First-principles data

Sr₂Ni₃PtSn₄ (P4̄m2) by DFT-r2SCAN → occupation n_3d per Ni atom 9.0, nickel 3d band centre (filled states only, Fermi level at zero) -1.63 eV, occupation n_5d per Pt atom 9.2, platinum 5d band centre (filled states only, Fermi level at zero) -3.47 eV, occupation n_5s per Sn atom 1.5, tin 5s band centre (filled states only, Fermi level at zero) -7.62 eV